Q: What does HSE06 on r2SCAN geometries give for an O atom (bonded to 2 In and 1 Ga; 3.08 Å from the defect) at an O vacancy holding one H (charge -1; as H on metal; the missing O was bonded to 1 In and 2 Ga; nearest metals Ga at 1.6 Å, Ga at 1.6 Å, In at 2.3 Å, In at 3.4 Å and Ga at 3.6 Å) in amorphous In-Ga-O with In:Ga = 1:1 (remark: such values missed their lab check; a learned potential made the glass; metals trap two of the electrons, and in HSE06 such forms are almost never as stable as charge +1)?
A: The C_Q(¹⁷O) is 5.38 MHz.